First-principles data

| Compound | Case | Theory | Remark | Anharmonicity-corrected wavenumber (Morse model) [cm^-1] |
|---|---|---|---|---|
| β-Si3N4(0001) with 6.0 NH2 and 6.0 NH per nm² | band of the less bonded N-H stretch of hydrogen-bonded NH2 bonded to Si (one mode per cell) at the reacting site after the step N-H* + Hf(NMe2)4 → N-Hf(NMe2)3* + HNMe2, 1.5 nm² cell | r2SCAN+rVV10 | such values missed their lab check in r2SCAN+rVV10; the product may have lower forms; rough for a hydrogen-bonded group | 3413 |
| a-SiO2 with 4.1 surface OH sites per nm² | band of the O-H stretch of hydrogen-bonded OH bonded to Si (one mode per cell) at the reacting site after the step O-H* + O-HfCl3* → (O)2HfCl2* + HCl (earlier: HfCl4 binds at O-H and loses Cl as HCl), 1.5 nm² cell | r2SCAN+rVV10 | such values missed their lab check in r2SCAN+rVV10; one small patch, and a learned potential made the glass; the product may have lower forms; rough for a hydrogen-bonded group | 3337 |